| Compound | Symmetry | System | Functional | Remark | Isotropic ²⁹Si hyperfine coupling a [MHz] | Axial ²⁹Si hyperfine coupling b (A∥ = a + 2b) [MHz] |
|---|---|---|---|---|---|---|
| diamond cubic elemental silicon | - | substitutional platinum atom paired with a substitutional nitrogen atom, charge 0, spin 1/2, about C1 symmetry, nucleus: Si with 3 Si at 2.35 to 2.36 Å and 1 Pt at 2.37 Å, 2.37 Å from the atom with the most spin | DD-PBE0 on HSE06 geometries | this charge is never the stable one; the isotropic part lacks core polarization | -119 | -18.4 |
| 4H-carborundum | - | phosphorus replacing carbon paired with nitrogen replacing carbon, 4H polytype, charge +1, spin 1/2, on the hexagonal site of C and the hexagonal site of C, about C1 symmetry, nucleus: Si with 3 C at 1.86 to 1.87 Å and 1 N at 1.88 Å, 3.14 Å from the atom with the most spin | HSE06 | sensitive to the k-mesh; rough, as it's sensitive to the k-mesh; the isotropic part lacks core polarization | -21.8 | -2.31 |
| β-trisilicon tetranitride | P6₃/m | hydrogen interstitial paired with phosphorus replacing silicon, charge +1, spin 1/2, about C1 symmetry, nucleus: Si with 4 N at 1.72 to 1.78 Å, 2.7 Å from the atom with the most spin, mean of 2 alike | r2SCAN on HSE06 geometries | this charge is never the stable one; the isotropic part lacks core polarization | -3.22 | -0.49 |
| α-quartz silicon(IV) oxide | - | beryllium replacing silicon, charge -1, spin 1/2, about C1 symmetry, nucleus: Si with 4 O at 1.61 to 1.62 Å, 4.25 Å from the atom with the most spin | HSE06 | the isotropic part lacks core polarization | -1.97 | -0.37 |
| zinc-blende Si₀.₅Ge₀.₅ | - | hydrogen interstitial paired with a vacancy on the silicon sublattice, an ordered alloy, charge -2, spin 1/2, about Cs symmetry, nucleus: Si with 4 Ge at 2.40 to 2.42 Å, 6.3 Å from the atom with the most spin, mean of 2 alike | HSE06 | the isotropic part lacks core polarization | -11.5 | -2.30 |